DFT results

Mo2S3Se (space group P3m1) / PBE0@PBE / calculated smallest direct gap 2.529 eV
In2PAs (space group I-42d), +1.5% uniaxial strain along [001] / DFT-HSE06 / calculated smallest direct gap 0.601 eV
CdI2-type SnSe₂ / DFT-HSE06 / calculated smallest direct gap 1.562 eV [experiment: smallest direct gap 1.62 eV (CdI2 type, single crystal, 300 K, forbidden direct transitions, optical absorption edge)]
GeC (space group P63/mmc), started as P63/mmc / r2SCAN+D3(BJ) / calculated smallest direct gap 1.569 eV
VTa₃N₄O₄ (space group Cm), under uniaxial strain of -3% in the [010] direction / DFT-PBEsol / calculated smallest direct gap 1.400 eV
HgPbS₂ (space group R3m), under 1.5 GPa pressure / r2SCAN+D3(BJ) / calculated smallest direct gap 1.369 eV
GeSi₂ (space group Imm2) / DFT-PBEsol / calculated smallest direct gap 0.941 eV
ordered GeS₀.₅Se₁.₅ (space group C2) / WC / calculated smallest direct gap 1.712 eV